According to DFT-r2SCAN, a Zn atom (with a share of the trapped electrons; neighbours O at 1.95, 1.96 and 2.04 Å; nearest metal Ga at 2.33 Å; 3.9 Å from the defect) at interstitial H (charge -1; as a hydroxyl; nearest metals Zn at 2.3 Å, Ga at 2.4 Å, Zn at 2.9 Å, Ga at 2.9 Å and Ga at 3.1 Å) in amorphous GaZnO_x (Ga/Zn = 2/1) (remark: a learned potential made the glass; metals trap two of the electrons; includes a lasting rearrangement of the glass) has an additional s electron count in the atom's sphere compared with its defect-free value of 0.08.
At the DFT-r2SCAN level, an In atom (with a share of the trapped electrons; neighbours O at 2.12, 2.15 and 2.22 Å; nearest metal In at 2.82 Å; 1.8 Å from the defect) at an O vacancy with one H 2.6 Å away (charge -1; as H on metal; the missing O was bonded to 4 In; the metals nearest to the vacant site are In at 1.8 Å, In at 2.1 Å, In at 2.3 Å, In at 3.0 Å and In at 3.9 Å) in amorphous-phase In<sub>2</sub>O<sub>3</sub> (remark: a learned potential made the glass; it may ionize in a larger cell; metals trap two of the electrons, and in HSE06 such forms are almost never as stable as charge +1) shows an additional s electron count in the atom's sphere compared with its defect-free value of 0.14.
According to DFT-r2SCAN, a Ga atom (with a share of the trapped electrons; neighbours O at 1.91, 1.98 and 2.02 Å; nearest metal Ga at 2.65 Å; 1.55 Å from the defect) at an O vacancy holding one H (charge -1; as H on metal; the missing O was bonded to 2 Ga and 1 Zn; nearest metals Ga at 1.5 Å, Ga at 1.5 Å, Zn at 2.1 Å, Zn at 3.5 Å and Zn at 3.6 Å) in amorphous In-Ga-Zn oxide (In:Ga:Zn = 1:4:1) (remark: a learned potential made the glass; metals trap two of the electrons, and in HSE06 such forms are almost never as stable as charge +1) has an additional s electron count in the atom's sphere compared with its defect-free value of 0.16.
According to DFT-r2SCAN, a Ga atom (with a share of the trapped electrons; neighbours O at 1.90, 1.91 and 1.92 Å; nearest metal In at 2.63 Å; 1.53 Å from the defect) at an O vacancy with one H 2.8 Å away (charge -1; as H on metal; the missing O was bonded to 1 In, 1 Ga and 2 Zn; the metals nearest to the vacant site are Ga at 1.5 Å, In at 1.8 Å, Zn at 2.7 Å, Zn at 2.9 Å and Zn at 3.0 Å) in amorphous phase of In-Ga-Zn-O with 3:1:2 cation stoichiometry (remark: a learned potential made the glass; it may ionize in a larger cell; metals trap two of the electrons, and in HSE06 such forms are almost never as stable as charge +1) has an additional s electron count in the atom's sphere compared with its defect-free value of 0.13.
At the DFT-r2SCAN level, an In atom (with a share of the trapped electrons; neighbours O at 2.15, 2.19, 2.23, 2.25 and 2.51 Å; nearest metal Ga at 2.87 Å; 5.15 Å from the defect) at interstitial H (charge -1; as a hydroxyl; nearest metals In at 2.4 Å, In at 2.6 Å, In at 2.8 Å, In at 2.8 Å and In at 3.5 Å) in amorphous InGaO_x (In/Ga = 3/1) (remark: a learned potential made the glass; it may ionize in a larger cell; metals trap two of the electrons, and in HSE06 such forms are almost never as stable as charge +1; includes a lasting rearrangement of the glass) shows an additional s electron count in the atom's sphere compared with its defect-free value of 0.13.
At the DFT-r2SCAN level, an In atom (with a share of the trapped electrons; neighbours O at 2.18, 2.21, 2.24 and 2.34 Å; nearest metal Zn at 2.72 Å; 3.32 Å from the defect) at interstitial H (charge -1; as a hydroxyl; nearest metals Zn at 2.5 Å, Zn at 2.6 Å, Zn at 2.7 Å, In at 2.9 Å and Zn at 3.2 Å) in amorphous InZnO_x (In/Zn = 1/1) (remark: a learned potential made the glass; it may ionize in a larger cell; metals trap two of the electrons, and in HSE06 such forms are almost never as stable as charge +1) shows an additional s electron count in the atom's sphere compared with its defect-free value of 0.13.
According to DFT-r2SCAN, an In atom (with a share of the trapped electrons; neighbours O at 2.10, 2.17, 2.21 and 2.33 Å; H at 1.93 Å; nearest metal In at 2.98 Å; 1.68 Å from the defect) at an O vacancy holding one H (charge -1; as H on metal; the missing O was bonded to 3 In; nearest metals In at 1.7 Å, In at 1.8 Å, In at 2.2 Å, Zn at 3.1 Å and In at 3.2 Å) in amorphous-phase InGaZnO<sub>4</sub> (remark: a learned potential made the glass; it may ionize in a larger cell; metals trap two of the electrons, and in HSE06 such forms are almost never as stable as charge +1) has an additional s electron count in the atom's sphere compared with its defect-free value of 0.05.
At the DFT-r2SCAN level, an In atom (with a share of the trapped electrons; neighbours O at 2.08, 2.15 and 2.16 Å; nearest metal Zn at 2.74 Å; 1.78 Å from the defect) at an O vacancy with one H 4.2 Å away (charge -1; as H on metal; the missing O was bonded to 1 In and 2 Ga; the metals nearest to the vacant site are Zn at 1.7 Å, In at 1.8 Å, In at 2.3 Å, In at 2.4 Å and Ga at 3.5 Å) in amorphous phase of In-Ga-Zn-O with 4:1:1 cation stoichiometry (remark: a learned potential made the glass; metals trap two of the electrons, and in HSE06 such forms are almost never as stable as charge +1) shows an additional s electron count in the atom's sphere compared with its defect-free value of 0.12.